With r2SCAN+rVV10, we obtain for the reaction N-H* + Hf(NMe2)4 → N-Hf(NMe2)3* + HNMe2 (Hf(NMe2)4 = tetrakis(dimethylamido)hafnium) at a full inhibitor layer of methanesulfonic acid (bound by MeSO3H + NH2* → CH3SO3* + NH3; 3.4 per nm²), less one molecule per cell, on amorphous Si3N4 with 4.3 NH2 and 4.3 NH per nm² (1.16 nm² cell) (remark: one patch of a glass that a learned potential made; the slab has a lower form) a reacting hydrogen–nitrogen distance at the transition state, shortest of 4 of 1.02 Å, a longest reacting H–N bond distance in the transition-state structure, of 4 of 3.59 Å, a shorter reacting Hf-N distance at the transition state of 2.22 Å and a longer of the two Hf-N distances involved in the reaction at the transition state of 2.68 Å.

Calculations on AlEt3 adsorbed on Mo(110), with half a layer of O in threefold hollows (2×1) (not dissociated, surface concentration 0.89E14 cm-2) with r2SCAN+rVV10 (remark: at best metastable, as a reacted form is lower in r2SCAN+rVV10) yield a Bader net charge on the adsorbed molecule or its fragments of 0.27 e and an adsorbate-induced work function change of -0.52 eV.

With ωB97M(2)//PBE0-D3(BJ), we obtain for the gas-phase reaction CoF2 + SiH4 → CoHF + SiH3F (remark: not checked against measurements; oxidative addition wasn't searched) a one-step barrier height in enthalpy at 298 K with respect to the free reactants of 24.9 kJ/mol.

Calculations on an O atom (bonded to 2 In, 1 Ga and 1 Zn at 1.90 to 2.23 Å) in amorphous In-Ga-Zn oxide (In:Ga:Zn = 5:1:3) (defect-free, quenched sample 4) with LAK on r2SCAN geometries (remark: such values missed their lab check; a learned potential made the glass) yield a C_Q(¹⁷O) of 1.99 MHz.

Calculations on the gas-phase dissociative ionization e⁻ + SiI(OMe)3 → SiI(OMe)2⁺ + OCH3 + 2 e⁻ with ωB97M-V//ωB97X-D3(BJ) (remark: not checked against measurements) yield a thermochemical threshold E_th(0 K) of 11.57 eV.

Calculations on a Ga atom (bonded to 4 O at 1.81 to 1.91 Å) (the higher in coupling of 2 such) in a-InGaZnO4 (low density, 4.75 g/cc) (quenched structure 2, no defects) with HSE06 on r2SCAN geometries (remark: such values missed their lab check; a learned potential made the glass) yield a C_Q (e²qQ/h) of ⁷¹Ga of 18.6 MHz.

Calculations on ABC-type thermal ALD of Ir on Ir(111) (A = Ir(CH2CHCH2)3, B = O2, C = CH3OH) (doses: 10 Pa for 2 s then 100 Pa for 10 s then 100 Pa for 10 s, with 5 s purges) with a mean-field microkinetic model on optB88-vdW//rev-vdW-DF2 (worse than guessing on published processes) (remark: this model missed its lab check; the precursor already loosens a ligand as it lands; the model has no sink for the precursor's carbon, so any that stays limits growth; self-limited growth, with solid C favoured; not yet steady) yield a net Ir gain per ALD cycle at a substrate temperature of 100 °C of 0.15 atoms/nm².

With transition-state theory on r2SCAN+rVV10, we obtain for the reaction O-[C5H13O2Si]* + Ru(EtCp)2 → O-Ru(EtCp)* + [C5H13O2Si]EtCp (Ru(EtCp)2 = bis(ethylcyclopentadienyl)ruthenium) at a full inhibitor layer of trimethoxy(propyl)silane (bound by Si(nPr)(OMe)3 + H* → SiC5H13O2* + CH4O; 2.0 per nm²), less one molecule per cell, on amorphous WO3 with 4.1 OH/nm² (model of the native oxide on W) (A = 1.46 nm², P = 10 Pa) (remark: not checked against measurements; from a constrained structure, not a true saddle; one patch of a glass that a learned potential made; with estimated vibrations) a lg(A/s⁻¹) for the forward reaction of the adsorbed reactant, T = 250 °C of 13.2 and a log10(k/s⁻¹) from the adsorbed state at 250 °C of -38.1.

With r2SCAN+rVV10, we obtain for atomic H adsorbed on GaN(0001), with H on three in four of the top Ga atoms (adsorbate loading of 0.95 per nm²) (remark: the slab has an unscreened polarization field; at best metastable, as a reacted form is lower in r2SCAN+rVV10; a bond of the surface opens) a Bader net charge on the adsorbed molecule or its fragments of 0.38 e, an adsorbate-induced shift of the vacuum level of -0.13 eV and an adsorbate spin magnetic moment from Hirshfeld partitioning (absolute value) of 0.02 μB.

Calculations on bare rutile SnO2(110) with r2SCAN+rVV10 (remark: a thin slab's edges, which may be those of its other face) yield a valence-band maximum (VBM) referenced to the vacuum level of -7.84 eV and an E_C relative to E_vac of -6.40 eV.

With PBE0-D3(BJ)//ωB97X-D3(BJ), we obtain for gaseous Ti(OiPr) (name: isopropoxotitanium) (remark: the doublet is spin-contaminated, so the true gap may differ much; a ground state's spin is unsure) a ΔE_el(quartet → doublet) of 0.18 eV.

Calculations on the reaction Rh(acac)(CO)2* → Rh(CH3C(O)CHC(CH2)O)(CO)2* + H* on Rh(111) precovered with 10.2 O per nm² (1.57 nm² cell, acac: acetylacetonate) with harmonic transition-state theory on optB88-vdW//rev-vdW-DF2 (remark: the same calculation in rev-vdW-DF2 missed its lab check on clean surfaces' barriers; may be too fast, as any rise to the separated fragments isn't counted) yield a log₁₀ of the forward rate constant k_f (s⁻¹) at 200 °C of -3.1, a log₁₀ of the forward rate constant k_f (s⁻¹) at 300 °C of -0.3, a log₁₀ of the forward rate constant k_f (s⁻¹) at 400 °C of 1.6 and a base-10 logarithm of the reaction probability per incident gas molecule at 300 °C, if not blocked by the layer of -6.9.

Calculations on the reaction Mo(MeCp)(CO)2(NO) → Mo(MeCp)(CO)(NO)* + CO* (Mo(MeCp)(CO)2(NO) = dicarbonyl(methylcyclopentadienyl)(nitrosyl)molybdenum) on bare cobalt(0001) (supercell area of 0.84 nm²) with RPBE//r2SCAN+rVV10 (remark: not checked against measurements) yield a reaction energy to the adsorbed products, relative to the separated reactants of -0.60 eV.

Calculations on benzene adsorbed on bare anatase TiO2(101) (not dissociated, surface concentration 0.86E14 cm-2) with r2SCAN+rVV10 yield a Bader net charge on the adsorbed molecule or its fragments of 0.05 e and an adsorbate-induced shift of the vacuum level of -0.30 eV.

Calculations on the adsorbed product of the step O-H* + O-Si(SiCl3)Cl2* → (O)2Si(SiCl3)Cl* + HCl (earlier: Si2Cl6 binds at O-H and loses Cl as HCl; SiCl3 = trichlorosilyl) on a-SiO2 with OH coverage of 4.1 nm⁻² (coverage = 0.69/nm2) with r2SCAN on r2SCAN+rVV10 geometries (remark: one small patch, and a learned potential made the glass; the surface is metastable, as it has a lower form; the product may have lower forms) yield a change in vacuum level on adsorption (after minus before) of 0.02 eV.

With binary-encounter-Bethe (BEB) theory on Hartree-Fock orbitals with an ωB97M-V threshold, we obtain for gaseous In(allyl)2 (name: bis(allyl)indium) (remark: not checked against measurements) a total electron ionization cross section at 50 eV of 18.7 Å², a total electron ionization cross section at 70 eV of 19.6 Å², a total electron ionization cross section at 100 eV of 18.9 Å², a total electron ionization cross section at 200 eV of 14.9 Å², a total electron ionization cross section at 500 eV of 8.83 Å² and a total electron ionization cross section at 1000 eV of 5.38 Å².

With DFT-r2SCAN, we obtain for an O atom (bonded to 3 Ga; 2.79 Å from the defect) at an O vacancy (charge +2; the missing O was bonded to 1 In and 2 Ga; nearest metals In at 2.2 Å, Ga at 2.2 Å, Ga at 2.3 Å, In at 3.4 Å and Zn at 3.4 Å) in non-crystalline In–Ga–Zn oxide with [In]:[Ga]:[Zn] = 2:3:1 (remark: such values missed their lab check; a learned potential made the glass) a C_Q(¹⁷O) of 5.03 MHz and an asymmetry parameter η of the electric field gradient tensor of 0.05.

Calculations on an O atom (bonded to 1 In and 3 Zn; 3.13 Å from the defect) at interstitial H (charge +1; as a hydroxyl; nearest metals Zn at 2.6 Å, In at 2.6 Å, In at 2.8 Å, Zn at 2.8 Å and Ga at 3.0 Å) in non-crystalline In–Ga–Zn oxide with [In]:[Ga]:[Zn] = 1:1:2 with DFT-r2SCAN (remark: not checked against measurements; a learned potential made the glass; without the cell's charged background, about 0.2 eV higher per unit of positive charge; with the core hole its sign may differ) yield an initial-state O 1s core-level shift (CLS) from the mean O binding energy in the defect-free film of -0.02 eV and a defect-induced initial-state shift in the O 1s binding energy of the same atom of 0.15 eV.

Calculations on the aqueous conversion of [Fe(C6H4O2)(OH)(H2O)3] (distorted octahedral, sextet, ligand bound by 2 phenolic O) to [Fe(C6H4O2)(OH)(H2O)2] (trigonal bipyramidal, sextet, ligand bound by 2 phenolic O) (balanced by liquid water; ligand, in any protonation state: catecholate) with ωB97M-V/SMD//B3LYP-D4 with no outer waters (remark: not checked against measurements) yield a ΔG° at 25 °C of 0.3 kJ/mol.

With ωB97M-V//ωB97X-D3(BJ), we obtain for gaseous Rh(hfac)(CO)2 (name: dicarbonyl(hexafluoroacetylacetonato)rhodium) a Rh 4d component of the MO emptied upon vertical ionization of 81 %, a Rh 5s component of the MO emptied upon vertical ionization of 12 % and a r_rms (ionized orbital, vertical ionization) of 1.2 Å.

Calculations on the P–Y pair (neutral atoms, isolated) (for the lowest state found, signed by the polarity of the yttrium end) with scalar-relativistic r2SCAN yield a dipole moment at a separation of 1.1 Å of 1.42 D, a dipole moment at a separation of 1.2 Å of 1.93 D, a dipole moment at a separation of 1.3 Å of 2.21 D, a dipole moment at a separation of 1.4 Å of 2.42 D, a dipole moment at a separation of 1.5 Å of 0.15 D and a dipole moment at a separation of 1.6 Å of 1.29 D.

With transition-state theory on r2SCAN+rVV10, we obtain for the reaction Ru(PhEt)(Et-chd) → Ru(PhEt)* + Et-chd* (Ru(PhEt)(Et-chd) = (1-ethyl-1,4-cyclohexadiene)(ethylbenzene)ruthenium) at a full inhibitor layer of ethanol (bound by EtOH → C2H5O* + ½ H2; 5.7 per nm²), less one molecule per cell, on bare Ru(0001) (1.57 nm² cell, gas at 10 Pa) (remark: not checked against measurements; from a constrained structure, not a true saddle; the inhibitors move aside, over an unknown barrier; the top may be a constrained point on the way into the layer; with estimated vibrations) an Arrhenius activation energy referenced to the adsorbed state at 250 °C of 1.62 eV, a lg(A/s⁻¹) for the forward reaction of the adsorbed reactant, T = 250 °C of 13.6, a log10(k/s⁻¹) from the adsorbed state at 250 °C of -2.0, a log k_b (base 10, backward reaction, s⁻¹) at 250 °C of 8.8 and a log10 of the forward rate per site in s⁻¹ at 250 °C, ignoring the reverse reaction of -11.7.

Calculations on the reaction CH3CH2CH2CH2* → CH3CH2CH2CH* + H* on Si-terminated C49-TiSi2(021) (axes a < c < b) with RPBE//rev-vdW-DF2 (remark: not checked against measurements) yield a reaction energy E_rxn, non-interacting separate adsorbates of 0.49 eV.

Calculations on dissociation of adsorbed Si2H6 into SiH3SiH2* and H* on Si-terminated NiSi2(111) with r2SCAN+rVV10//rev-vdW-DF2 (remark: the same calculation in rev-vdW-DF2 missed its lab check) yield an E_a from the adsorbed reactant of 0.57 eV and a saddle-point energy with respect to the gaseous reactant of 0.22 eV.